{"compound": "free-standing (100) slab of antipolar orthorhombic (Pbca) Hf₀.₅Zr₀.₅O₂ with 12 cation layers", "system": "Miller indices referred to a 10.0 × 5.2 × 5.1 Å cell, alternating Hf and Zr planes, clean surface", "method": "r²SCAN+rVV10", "remark": "not checked against measurements", "mean cation–anion bond length in cation layer 1 (numbered from the surface, average of the two faces) [Å]": 2.080, "mean cation–anion bond length in cation layer 2 (numbered from the surface, average of the two faces) [Å]": 2.137, "mean cation–anion bond length in cation layer 3 (numbered from the surface, average of the two faces) [Å]": 2.144, "mean cation–anion bond length in cation layer 4 (numbered from the surface, average of the two faces) [Å]": 2.141, "mean cation–anion bond length in cation layer 5 (numbered from the surface, average of the two faces) [Å]": 2.141, "mean cation–anion bond length in cation layer 6 (numbered from the surface, average of the two faces) [Å]": 2.141}
{"compound": "freestanding HfO₂ membrane with (001) faces and 2 cation layers, derived from the tetragonal P42/nmc polymorph", "system": "indexed with a = 3.6 Å, b = 3.6 Å, c = 5.2 Å, no adsorbates, symmetry imposed", "method": "r²SCAN+rVV10", "remark": "not checked against measurements; keeps its phase only while its symmetry is held", "mean cation–anion bond length in cation layer 1 (numbered from the surface, average of the two faces) [Å]": 2.015}
{"compound": "free-standing ZrO₂ slab (parent phase: polar orthorhombic Pca21, orientation: (010), cation layers: 6)", "system": "polar axis ∥ c, double-sided HF adsorption at 1 per 27 Å² per face", "method": "r²SCAN+rVV10", "remark": "not checked against measurements", "mean cation–anion bond length in cation layer 1 (numbered from the surface, average of the two faces) [Å]": 2.099, "mean cation–anion bond length in cation layer 2 (numbered from the surface, average of the two faces) [Å]": 2.149, "mean cation–anion bond length in cation layer 3 (numbered from the surface, average of the two faces) [Å]": 2.152}